Relaxed structures from a DFT study of these cases:
- a regular C-C bond with added N near the interface of SiO2 on the polar faces of 4H-SiC (model 4)
- a regular C-C bond near the interface of SiO2 on the polar faces of 4H-SiC (model 4)

They can include metastable forms and reference structures, such as a clean host or a free molecule. Learned potentials proposed many of the starting structures, and made any amorphous part.

A periodic cell (C92H8NO62Si118, charge +1), relaxed in r2SCAN:
281
Lattice="11.0972 0 0 -0.4268 11.089 0 -0.2095 -0.4619 25.8273" pbc="T T T"
C 8.884 4.117 0.646
C 10.213 9.209 0.555
C 1.643 0.389 0.71
C 9.736 1.12 0.718
C 6.712 1.914 0.69
C 0.761 3.326 0.711
C 7.174 9.961 0.68
C 4.178 10.662 0.742
C 3.768 2.571 0.83
C 5.92 4.712 0.811
C 2.945 5.53 0.779
C -0.045 6.275 0.762
C 8.044 7.028 0.79
C 5.068 7.733 0.825
C 2.18 8.557 0.765
Si 6.313 0.149 1.253
Si 0.35 1.604 1.341
Si 8.45 2.369 1.296
Si 10.593 4.565 1.339
Si 1.678 6.784 1.302
Si 9.768 7.516 1.306
Si 0.803 9.744 1.309
Si 8.918 10.455 1.252
Si 3.347 0.838 1.373
Si 2.477 3.814 1.353
Si 7.627 5.301 1.37
Si 4.643 6.003 1.36
Si 6.769 8.235 1.377
Si 5.444 3.053 1.515
Si 3.84 8.968 1.512
C 6.348 0.126 3.196
C 0.362 1.596 3.234
C 8.469 2.347 3.212
C 10.602 4.554 3.237
C 1.662 6.787 3.221
C 9.763 7.521 3.218
C 0.794 9.723 3.216
C 8.91 10.459 3.18
C 3.353 0.844 3.267
C 2.489 3.81 3.257
C 7.623 5.292 3.264
C 4.654 6.015 3.266
C 6.774 8.254 3.265
C 3.809 8.984 3.349
C 5.475 3.058 3.351
Si 9.748 1.101 3.833
Si -0.054 6.288 3.843
Si 10.182 9.236 3.843
Si 7.201 9.984 3.841
Si 1.641 0.361 3.862
Si 6.778 1.831 3.881
Si 3.758 2.571 3.908
Si 0.782 3.322 3.865
Si 8.902 4.059 3.869
Si 5.923 4.796 3.908
Si 2.931 5.539 3.862
Si 8.06 7.022 3.868
Si 5.084 7.74 3.911
Si 2.075 8.496 3.879
Si 4.228 10.725 3.891
C 9.748 1.101 5.738
C -0.059 6.281 5.742
C 10.18 9.24 5.74
C 7.197 9.983 5.746
C 1.644 0.364 5.757
C 6.776 1.836 5.777
C 3.774 2.576 5.788
C 0.785 3.318 5.757
C 8.903 4.054 5.762
C 5.923 4.797 5.789
C 2.929 5.539 5.757
C 8.052 7.018 5.763
C 5.072 7.751 5.79
C 2.07 8.499 5.766
C 4.221 10.723 5.779
Si 8.052 0.607 6.396
Si 5.067 1.351 6.412
Si 2.066 2.094 6.394
Si 10.178 2.821 6.387
Si 7.203 3.562 6.405
Si 4.208 4.305 6.392
Si 1.218 5.045 6.372
Si 9.332 5.782 6.379
Si 6.346 6.521 6.407
Si 3.355 7.263 6.39
Si 0.361 8.007 6.379
Si 8.473 8.749 6.375
Si 5.497 9.485 6.4
Si 2.505 10.226 6.387
Si 10.602 10.965 6.371
C -0.068 -0.117 8.268
C 8.047 0.609 8.301
C 5.069 1.348 8.319
C 2.072 2.103 8.292
C 10.178 2.819 8.297
C 7.204 3.563 8.31
C 4.214 4.301 8.285
C 1.219 5.044 8.267
C 9.327 5.782 8.278
C 6.333 6.52 8.3
C 3.353 7.26 8.286
C 0.359 8.008 8.28
C 8.467 8.75 8.274
C 5.494 9.484 8.307
C 2.505 10.227 8.285
Si 1.642 0.375 8.878
Si 9.747 1.094 8.926
Si 6.779 1.842 8.937
Si 3.786 2.585 8.91
Si 0.783 3.331 8.907
Si 8.914 4.06 8.924
Si 5.916 4.79 8.914
Si 2.929 5.526 8.884
Si -0.061 6.271 8.882
Si 8.041 7.02 8.883
Si 5.055 7.76 8.919
Si 2.075 8.497 8.891
Si 10.172 9.252 8.882
Si 7.201 9.979 8.93
Si 4.21 10.707 8.931
C 1.64 0.386 10.748
C 9.739 1.089 10.839
C 6.786 1.844 10.846
C 3.794 2.58 10.822
C 0.774 3.336 10.813
C 8.919 4.067 10.836
C 5.915 4.784 10.818
C 2.932 5.509 10.768
C -0.055 6.272 10.764
C 8.035 7.026 10.755
C 5.048 7.761 10.823
C 2.074 8.493 10.778
C 10.174 9.26 10.765
C 7.197 9.984 10.841
C 4.207 10.704 10.849
Si 9.759 7.521 11.323
Si 0.794 9.748 11.35
Si 3.336 0.859 11.394
Si 0.35 1.599 11.409
Si 2.49 3.788 11.404
Si 7.629 5.307 11.402
Si 4.624 6.025 11.406
Si 1.661 6.75 11.364
Si 6.768 8.256 11.43
Si 6.348 0.125 11.483
Si 8.497 2.348 11.486
Si 5.503 3.053 11.455
Si 10.614 4.589 11.489
Si 3.752 8.977 11.482
Si 8.903 10.445 11.508
C 9.769 7.528 13.141
C 1.704 6.685 13.215
C 0.82 9.773 13.195
C 3.277 0.973 13.303
C 0.326 1.593 13.273
C 2.414 3.644 13.338
C 7.647 5.347 13.279
C 4.614 6.014 13.287
C 6.772 8.254 13.327
C 6.344 0.159 13.393
C 8.534 2.372 13.416
C 5.615 3.101 13.429
C 10.613 4.634 13.505
C 3.727 9 13.466
C 8.903 10.409 13.543
N 3.272 2.399 13.801
Si 8.133 7.064 13.824
Si 1.586 0.361 13.879
Si 5.98 4.915 13.913
Si 2.931 5.463 13.905
Si 5.079 7.729 13.946
Si 1.895 8.428 13.947
Si 10.337 9.102 13.95
Si 9.784 1.083 14.011
Si 0.708 3.282 14.006
Si 8.872 4.149 14.036
Si -0.001 6.489 13.95
Si 4.179 10.783 13.993
Si 6.894 1.838 14.058
C 4.385 3.026 14.143
Si 7.122 9.944 14.074
H 4.239 3.671 15.009
C 0.373 8.021 15.167
O 8.442 7.017 15.438
O 1.466 0.435 15.523
O 5.79 5.004 15.534
O 2.849 5.415 15.531
O 10.029 1.16 15.647
O 0.781 3.016 15.636
O 5.342 7.554 15.565
O 4.231 10.731 15.63
O 7.02 1.903 15.676
O 8.591 4.39 15.654
O 6.735 9.881 15.695
Si 0.431 1.515 16.205
H 0.375 8.072 16.249
Si 8.47 5.791 16.511
Si 5.645 6.285 16.549
Si 5.426 10.236 16.633
Si 2.916 5.514 17.15
Si 6.751 1.856 17.272
O 7.078 6.115 17.342
O 9.815 5.76 17.387
O 5.539 2.891 17.535
O 1.462 6.125 17.532
O 4.326 6.286 17.49
O 6.24 0.374 17.597
O 0.55 1.444 17.784
O 4.845 9.202 17.755
O 3.217 4.119 17.906
Si -0.005 6.224 18.249
O 8.029 2.038 18.252
O -0.343 7.775 18.585
Si 4.495 3.431 18.651
O 10.499 10.385 19.173
Si 0.242 0.874 19.263
Si 4.585 9.608 19.325
O 3.946 -0.276 19.48
O 3.787 2.264 19.462
O 0.067 5.237 19.548
Si -0.01 8.955 19.644
O 5.425 4.307 19.665
Si 8.511 1.977 19.821
O 1.593 9.01 19.767
O 10.129 1.784 19.853
O 5.986 9.97 19.984
O 1.605 0.95 20.129
Si 3.223 0.97 20.201
O 2.259 6.467 20.229
O 4.038 8.352 20.194
O 7.941 3.387 20.421
Si 2.536 8.019 20.634
O 7.946 0.76 20.74
Si 1.099 5.449 20.764
Si 6.451 3.892 20.869
O 8.277 9.284 20.945
O -0.507 8.477 21.109
Si 7.072 10.335 21.085
O 1.832 4.151 21.403
O 5.809 2.596 21.585
O 8.571 6.749 21.725
O 3.654 1.091 21.765
Si 9.159 8.255 21.809
O 6.534 5.145 21.881
O 0.404 6.168 22.036
O 2.151 8.207 22.21
Si 4.584 2.165 22.526
O 6.541 10.062 22.594
Si 7.487 6.108 22.754
Si 2.46 4.37 22.906
O 3.809 3.519 22.959
Si 1.394 7.019 23.037
O 2.621 5.95 23.308
O 6.632 7.376 23.382
O 9.184 8.555 23.415
Si 6.242 8.944 23.735
O 5.214 1.537 23.887
O 8.236 5.176 23.892
O 7.659 2.548 24.049
O 4.635 9.029 23.951
O 2.969 -0.341 24.143
O 0.984 1.427 24.108
O 10.126 3.265 24.092
O 1.486 3.917 24.086
O -0.016 10.052 24.074
O 0.331 7.46 24.177
Si 10.376 8.675 24.518
Si 8.655 3.733 24.578
Si 1.47 0.002 24.679
Si 0.474 2.845 24.69
Si 6.278 2.275 24.863
Si 3.464 9.626 24.875
O 7.035 9.47 25.051
O 5.744 3.834 25.22
O 2.45 8.329 25.203
H 9.533 0.67 25.445
H 2.772 5.078 25.516
H -0.258 5.796 25.494
H 7.796 6.565 25.526
H 3.624 2.121 25.563
H 4.798 7.277 25.56

A periodic cell (C92H8NO62Si118, charge +1), relaxed in r2SCAN:
281
Lattice="11.0972 0 0 -0.4268 11.089 0 -0.2095 -0.4619 25.8273" pbc="T T T"
C 8.88 4.115 0.643
C 10.207 9.209 0.558
C 1.64 0.387 0.711
C 9.733 1.117 0.719
C 6.707 1.91 0.687
C 0.756 3.323 0.713
C 7.171 9.955 0.686
C 4.175 10.66 0.742
C 3.764 2.568 0.83
C 5.917 4.709 0.81
C 2.942 5.528 0.781
C -0.048 6.273 0.764
C 8.041 7.025 0.79
C 5.066 7.73 0.827
C 2.177 8.555 0.765
Si 6.311 0.145 1.253
Si 0.346 1.602 1.343
Si 8.446 2.366 1.294
Si 10.588 4.562 1.34
Si 1.675 6.782 1.303
Si 9.764 7.514 1.308
Si 0.799 9.742 1.309
Si 8.915 10.453 1.256
Si 3.344 0.835 1.374
Si 2.474 3.811 1.354
Si 7.623 5.297 1.37
Si 4.64 6 1.361
Si 6.766 8.231 1.381
Si 5.441 3.049 1.514
Si 3.837 8.966 1.512
C 6.347 0.122 3.197
C 0.36 1.593 3.236
C 8.467 2.343 3.213
C 10.599 4.552 3.238
C 1.659 6.784 3.222
C 9.761 7.518 3.219
C 0.793 9.72 3.217
C 8.909 10.456 3.184
C 3.352 0.841 3.268
C 2.487 3.807 3.258
C 7.621 5.288 3.264
C 4.653 6.011 3.267
C 6.773 8.25 3.268
C 3.808 8.981 3.35
C 5.474 3.054 3.352
Si 9.747 1.099 3.836
Si -0.056 6.285 3.844
Si 10.181 9.233 3.845
Si 7.2 9.98 3.843
Si 1.64 0.358 3.864
Si 6.777 1.827 3.883
Si 3.756 2.568 3.909
Si 0.78 3.319 3.867
Si 8.9 4.056 3.87
Si 5.922 4.792 3.909
Si 2.929 5.536 3.863
Si 8.059 7.018 3.87
Si 5.082 7.736 3.912
Si 2.073 8.493 3.88
Si 4.227 10.722 3.892
C 9.749 1.098 5.743
C -0.061 6.278 5.744
C 10.181 9.238 5.744
C 7.2 9.978 5.748
C 1.644 0.362 5.759
C 6.777 1.831 5.779
C 3.773 2.573 5.79
C 0.783 3.316 5.76
C 8.902 4.05 5.764
C 5.921 4.792 5.79
C 2.927 5.537 5.757
C 8.053 7.013 5.764
C 5.072 7.746 5.79
C 2.07 8.497 5.767
C 4.223 10.72 5.78
Si 8.054 0.602 6.399
Si 5.067 1.348 6.415
Si 2.064 2.091 6.396
Si 10.178 2.818 6.392
Si 7.202 3.557 6.407
Si 4.206 4.302 6.393
Si 1.216 5.043 6.373
Si 9.331 5.777 6.38
Si 6.346 6.516 6.407
Si 3.355 7.26 6.391
Si 0.361 8.004 6.38
Si 8.476 8.743 6.379
Si 5.5 9.479 6.399
Si 2.506 10.225 6.386
Si 10.605 10.962 6.377
C -0.06 -0.12 8.278
C 8.055 0.601 8.306
C 5.069 1.346 8.324
C 2.07 2.104 8.294
C 10.178 2.817 8.304
C 7.202 3.556 8.313
C 4.208 4.299 8.286
C 1.215 5.044 8.266
C 9.324 5.774 8.279
C 6.334 6.513 8.299
C 3.353 7.259 8.288
C 0.361 8.006 8.28
C 8.476 8.74 8.281
C 5.502 9.476 8.303
C 2.511 10.229 8.283
Si 1.653 0.377 8.887
Si 9.755 1.09 8.934
Si 6.783 1.832 8.938
Si 3.781 2.584 8.915
Si 0.782 3.334 8.912
Si 8.91 4.055 8.93
Si 5.911 4.784 8.912
Si 2.922 5.525 8.886
Si -0.066 6.27 8.88
Si 8.04 7.008 8.89
Si 5.059 7.752 8.917
Si 2.077 8.502 8.887
Si 10.181 9.248 8.892
Si 7.21 9.968 8.931
Si 4.221 10.697 8.926
C 1.665 0.396 10.766
C 6.792 1.826 10.846
C 3.783 2.582 10.83
C 0.771 3.347 10.82
C 8.909 4.06 10.844
C 5.9 4.774 10.81
C 2.915 5.514 10.772
C -0.067 6.275 10.76
C 8.032 7.004 10.766
C 5.054 7.747 10.819
C 2.077 8.506 10.77
C 10.19 9.257 10.779
C 7.216 9.965 10.84
C 4.23 10.684 10.833
C 9.756 1.086 10.851
Si 1.642 6.774 11.343
Si 9.751 7.519 11.332
Si 3.384 0.845 11.396
Si 0.37 1.613 11.417
Si 5.497 3.041 11.439
Si 2.476 3.797 11.426
Si 7.601 5.282 11.419
Si 4.611 6.015 11.404
Si 6.774 8.239 11.431
Si 0.811 9.766 11.368
Si 6.368 0.098 11.483
Si 8.5 2.336 11.494
Si 10.599 4.597 11.49
Si 3.762 8.959 11.474
Si 8.918 10.441 11.512
C 1.63 6.806 13.18
C 9.729 7.542 13.152
C 0.857 9.866 13.222
C 3.506 0.914 13.31
C 0.383 1.653 13.283
C 7.536 5.263 13.307
C 4.565 5.994 13.282
C 6.776 8.222 13.326
C 6.389 0.078 13.393
C 8.534 2.343 13.424
C 5.508 2.884 13.398
C 2.389 3.881 13.375
C 10.568 4.667 13.507
C 3.745 8.929 13.456
C 8.932 10.415 13.547
N 4.146 2.181 13.816
Si 8.092 7.009 13.833
Si 1.709 0.475 13.891
Si 5.81 4.765 13.929
Si 2.833 5.658 13.9
Si 5.095 7.677 13.938
Si 10.347 9.137 13.947
Si 9.824 1.089 14.014
Si 0.685 3.359 14.014
Si 8.826 4.118 14.04
Si -0.038 6.532 13.954
Si 1.884 8.488 13.952
Si 4.251 10.651 13.989
Si 6.878 1.77 14.055
C 3.435 3.257 14.116
Si 7.163 9.9 14.082
H 3.855 3.772 14.979
C 0.366 8.056 15.172
O 8.434 6.958 15.44
O 1.594 0.575 15.533
O 2.771 5.61 15.527
O 10.098 1.15 15.646
O 0.771 3.092 15.645
O 5.642 4.894 15.556
O 5.37 7.486 15.553
O 4.275 10.605 15.625
O 7.025 1.852 15.672
O 8.573 4.335 15.665
O 6.79 9.822 15.708
Si 0.477 1.572 16.213
H 0.343 8.118 16.254
Si 8.45 5.735 16.514
Si 5.603 6.211 16.544
Si 5.472 10.163 16.643
Si 2.884 5.55 17.15
Si 6.747 1.806 17.265
O 7.04 6.022 17.317
O 9.785 5.729 17.404
O 5.523 2.817 17.542
O 4.301 6.298 17.509
O 6.266 0.316 17.593
O 1.429 6.114 17.583
O 0.576 1.477 17.791
O 3.222 4.106 17.803
O 4.883 9.152 17.783
O 8.026 2.009 18.241
Si -0.048 6.216 18.273
Si 4.468 3.412 18.612
O -0.39 7.772 18.585
O 10.487 10.391 19.143
Si 0.237 0.879 19.257
Si 4.575 9.606 19.331
O 3.932 -0.27 19.44
O 3.715 2.286 19.443
O 5.396 4.297 19.628
O 0.018 5.244 19.581
Si -0.034 8.96 19.631
O 10.123 1.789 19.841
Si 8.502 1.973 19.811
O 1.571 9.001 19.751
O 5.947 10.001 20.026
O 1.588 0.926 20.142
Si 3.207 0.966 20.183
O 2.232 6.465 20.244
O 4.013 8.359 20.204
O 7.921 3.389 20.389
Si 2.51 8.02 20.635
O 7.953 0.763 20.749
Si 6.43 3.895 20.834
Si 1.066 5.454 20.783
O 8.249 9.274 20.941
O 10.573 8.495 21.102
Si 7.062 10.345 21.102
O 1.797 4.152 21.414
O 5.795 2.603 21.562
O 3.66 1.083 21.743
O 8.568 6.747 21.719
O 6.522 5.151 21.844
Si 9.146 8.256 21.806
O 0.381 6.179 22.056
O 2.128 8.216 22.212
Si 4.577 2.166 22.509
O 6.552 10.075 22.618
Si 7.474 6.102 22.736
O 3.794 3.516 22.94
Si 2.447 4.371 22.906
Si 1.383 7.025 23.047
O 2.61 5.953 23.305
O 6.624 7.374 23.367
O 9.178 8.554 23.412
Si 6.241 8.94 23.738
O 5.209 1.543 23.873
O 8.215 5.166 23.877
O 7.655 2.541 24.048
O 4.634 9.03 23.95
O 2.963 -0.345 24.143
O 0.981 1.428 24.109
O 10.123 3.269 24.091
O 1.486 3.918 24.098
O -0.028 10.056 24.076
O 0.326 7.466 24.192
Si 10.366 8.677 24.52
Si 8.648 3.731 24.573
Si 1.465 0.002 24.679
Si 0.47 2.846 24.692
Si 6.271 2.271 24.858
Si 3.461 9.624 24.875
O 7.037 9.449 25.059
O 5.738 3.83 25.219
O 2.45 8.325 25.203
H 9.531 0.665 25.446
H 2.769 5.076 25.518
H -0.262 5.794 25.496
H 7.792 6.563 25.526
H 3.62 2.118 25.564
H 4.798 7.274 25.562

A periodic cell (C92H8NO62Si118, charge +1), relaxed in r2SCAN:
281
Lattice="11.0972 0 0 -0.4268 11.089 0 -0.2095 -0.4619 25.8273" pbc="T T T"
C 8.883 4.121 0.644
C 10.212 9.214 0.554
C 1.643 0.394 0.71
C 9.736 1.124 0.718
C 6.711 1.918 0.69
C 0.76 3.329 0.711
C 7.174 9.964 0.683
C 4.179 10.667 0.742
C 3.767 2.576 0.829
C 5.919 4.717 0.809
C 2.944 5.535 0.778
C -0.045 6.28 0.761
C 8.044 7.033 0.789
C 5.069 7.738 0.826
C 2.181 8.562 0.765
Si 6.314 0.153 1.253
Si 0.349 1.608 1.341
Si 8.449 2.373 1.295
Si 10.592 4.569 1.338
Si 1.678 6.789 1.301
Si 9.768 7.521 1.305
Si 0.802 9.748 1.308
Si 8.918 10.459 1.253
Si 3.347 0.843 1.373
Si 2.477 3.818 1.352
Si 7.626 5.305 1.368
Si 4.643 6.008 1.359
Si 6.769 8.24 1.379
Si 5.443 3.058 1.514
Si 3.84 8.973 1.512
C 6.348 0.131 3.197
C 0.362 1.601 3.235
C 8.469 2.352 3.212
C 10.601 4.56 3.236
C 1.661 6.793 3.22
C 9.763 7.527 3.217
C 0.794 9.728 3.216
C 8.91 10.464 3.182
C 3.353 0.849 3.267
C 2.489 3.816 3.256
C 7.622 5.297 3.262
C 4.654 6.021 3.265
C 6.774 8.259 3.266
C 3.808 8.99 3.349
C 5.475 3.063 3.35
Si 9.748 1.106 3.835
Si -0.055 6.294 3.842
Si 10.182 9.242 3.844
Si 7.2 9.989 3.842
Si 1.641 0.365 3.862
Si 6.778 1.836 3.88
Si 3.757 2.576 3.907
Si 0.781 3.327 3.864
Si 8.902 4.065 3.867
Si 5.923 4.802 3.906
Si 2.93 5.545 3.86
Si 8.06 7.028 3.867
Si 5.083 7.746 3.91
Si 2.074 8.502 3.879
Si 4.227 10.73 3.891
C 9.748 1.106 5.742
C -0.06 6.287 5.741
C 10.181 9.246 5.743
C 7.197 9.989 5.749
C 1.644 0.369 5.758
C 6.776 1.842 5.776
C 3.773 2.581 5.787
C 0.784 3.324 5.756
C 8.902 4.06 5.761
C 5.922 4.804 5.787
C 2.927 5.546 5.754
C 8.053 7.025 5.76
C 5.07 7.76 5.788
C 2.07 8.506 5.767
C 4.22 10.729 5.78
Si 8.051 0.614 6.398
Si 5.067 1.357 6.412
Si 2.064 2.098 6.393
Si 10.178 2.827 6.387
Si 7.202 3.568 6.401
Si 4.206 4.312 6.388
Si 1.216 5.051 6.371
Si 9.332 5.788 6.377
Si 6.346 6.531 6.401
Si 3.354 7.27 6.389
Si 0.361 8.013 6.38
Si 8.473 8.755 6.376
Si 5.496 9.492 6.402
Si 2.506 10.232 6.39
Si 10.604 10.97 6.375
C -0.063 -0.111 8.276
C 8.047 0.616 8.306
C 5.068 1.355 8.32
C 2.069 2.108 8.29
C 10.177 2.825 8.297
C 7.202 3.571 8.306
C 4.21 4.308 8.279
C 1.216 5.049 8.264
C 9.325 5.788 8.276
C 6.333 6.534 8.29
C 3.352 7.267 8.284
C 0.36 8.015 8.28
C 8.468 8.757 8.277
C 5.492 9.494 8.312
C 2.507 10.234 8.29
Si 1.649 0.383 8.889
Si 9.749 1.099 8.929
Si 6.776 1.852 8.936
Si 3.781 2.59 8.902
Si 0.781 3.337 8.909
Si 8.913 4.066 8.921
Si 5.914 4.807 8.892
Si 2.924 5.532 8.882
Si -0.061 6.277 8.88
Si 8.04 7.026 8.882
Si 5.053 7.769 8.917
Si 2.076 8.504 8.894
Si 10.174 9.257 8.887
Si 7.201 9.985 8.934
Si 4.209 10.716 8.942
C 1.653 0.394 10.769
C 9.742 1.091 10.839
C 3.786 2.59 10.809
C 0.773 3.34 10.811
C 8.915 4.072 10.833
C 5.911 4.812 10.783
C 2.926 5.515 10.76
C -0.056 6.277 10.761
C 8.033 7.027 10.757
C 5.046 7.771 10.821
C 2.076 8.5 10.781
C 10.178 9.261 10.771
C 7.198 9.989 10.844
C 6.779 1.86 10.859
C 4.208 10.716 10.867
Si 9.756 7.521 11.324
Si 3.352 0.88 11.432
Si 0.356 1.604 11.41
Si 5.481 3.106 11.396
Si 2.489 3.795 11.418
Si 7.618 5.305 11.396
Si 4.613 6.035 11.392
Si 1.659 6.755 11.363
Si 6.767 8.259 11.43
Si 0.799 9.752 11.357
Si 6.351 0.129 11.497
Si 8.502 2.352 11.486
Si 10.613 4.594 11.482
Si 3.753 8.982 11.491
Si 8.906 10.446 11.511
C 9.75 7.51 13.144
C 1.697 6.694 13.213
C 0.82 9.768 13.205
C 0.347 1.596 13.273
C 2.485 3.686 13.321
C 7.597 5.294 13.285
C 4.595 6.005 13.272
C 6.771 8.24 13.326
C 6.358 0.14 13.404
C 3.294 0.927 13.361
C 8.564 2.356 13.406
C 5.591 3.016 13.37
C 10.61 4.635 13.491
C 3.733 8.978 13.474
C 8.912 10.403 13.546
Si 8.109 7.037 13.83
Si 1.58 0.354 13.899
Si 5.902 4.887 13.916
Si 2.911 5.452 13.898
Si -0.004 6.484 13.945
Si 5.081 7.711 13.946
Si 9.801 1.082 14.005
C 3.266 2.51 13.991
Si 0.74 3.305 13.967
Si 8.874 4.125 14.029
Si 1.896 8.418 13.952
Si 10.328 9.089 13.956
Si 4.196 10.754 14.021
Si 6.926 1.825 14.055
Si 7.131 9.929 14.077
N 4.632 2.497 14.159
H 2.866 2.345 14.995
C 0.367 8.01 15.17
O 8.429 6.986 15.44
O 1.454 0.447 15.541
O 5.7 4.917 15.526
O 2.839 5.398 15.523
O 10.024 1.171 15.644
O 0.783 3.03 15.61
O 8.6 4.363 15.646
O 5.357 7.496 15.557
O 7.067 1.911 15.67
O 6.754 9.848 15.699
O 4.238 10.657 15.652
Si 0.415 1.539 16.205
H 0.362 8.057 16.252
Si 8.463 5.755 16.507
Si 5.616 6.216 16.537
Si 5.451 10.204 16.645
Si 2.902 5.475 17.14
Si 6.769 1.846 17.261
O 7.052 6.035 17.314
O 9.796 5.744 17.398
O 5.561 2.873 17.548
O 1.448 6.082 17.531
O 4.307 6.255 17.488
O 6.265 0.36 17.583
O 0.537 1.479 17.784
O 4.883 9.174 17.775
O 3.213 4.08 17.893
O 8.047 2.024 18.247
Si -0.016 6.209 18.249
Si 4.501 3.412 18.644
O -0.338 7.768 18.567
O 10.508 10.386 19.149
Si 0.244 0.878 19.258
Si 4.591 9.594 19.334
O 3.944 -0.293 19.466
O 3.8 2.248 19.463
O 0.046 5.237 19.559
Si -0.008 8.952 19.625
O 5.414 4.304 19.663
Si 8.513 1.975 19.819
O 1.594 9.005 19.758
O 10.132 1.778 19.864
O 5.975 9.979 20.011
O 1.61 0.943 20.118
Si 3.229 0.954 20.194
O 2.245 6.463 20.229
O 4.037 8.339 20.201
O 7.935 3.386 20.411
Si 2.531 8.012 20.631
O 7.947 0.765 20.746
Si 1.085 5.448 20.769
Si 6.445 3.891 20.863
O 8.275 9.288 20.943
O -0.511 8.474 21.088
Si 7.074 10.342 21.096
O 1.818 4.148 21.405
O 5.806 2.598 21.587
O 8.569 6.751 21.719
O 3.661 1.074 21.759
Si 9.161 8.255 21.8
O 6.533 5.146 21.874
O 0.396 6.17 22.044
O 2.144 8.208 22.207
Si 4.581 2.157 22.522
O 6.555 10.07 22.608
Si 7.486 6.108 22.748
Si 2.453 4.368 22.904
O 3.793 3.505 22.955
Si 1.393 7.019 23.038
O 2.622 5.95 23.301
O 6.634 7.378 23.379
O 9.191 8.555 23.407
Si 6.247 8.944 23.738
O 5.212 1.536 23.887
O 8.235 5.177 23.887
O 7.656 2.55 24.048
O 4.639 9.034 23.951
O 2.97 -0.34 24.143
O 0.992 1.434 24.108
O 10.123 3.261 24.091
O 1.478 3.929 24.09
O -0.018 10.059 24.074
O 0.336 7.466 24.182
Si 10.378 8.679 24.515
Si 8.653 3.735 24.575
Si 1.472 0.007 24.678
Si 0.473 2.849 24.69
Si 6.274 2.277 24.861
Si 3.466 9.63 24.875
O 7.041 9.464 25.056
O 5.741 3.837 25.219
O 2.454 8.332 25.203
H 9.533 0.673 25.445
H 2.771 5.083 25.515
H -0.258 5.8 25.493
H 7.795 6.572 25.525
H 3.623 2.126 25.563
H 4.799 7.282 25.56
